First-principles data

HSE06 run on FeCo3Si2 in Cm, Cm order with 53% unlike pairs (remark: doubtful: it includes the strain energy of another functional's geometry) finished: energy relative to the C2/m order with 47% unlike pairs = 162.3 meV/atom